First-principles data

Task: estimate the rSCAN result for trigonal Cd2AsCl [P3m1].
Answer: calculated bandgap energy 0.00 eV

Task: estimate the r2SCAN+D3(BJ) result for an atomically thin sheet of IrO2 (two layers, parallel, O over a deeper O).
Answer: lattice parameter along the a axis 3.126 angstrom, mean nearest-neighbour distance 2.018 angstrom, thickness between the outermost atoms 6.000 angstrom and vertical separation of the two layer centers 4.189 angstrom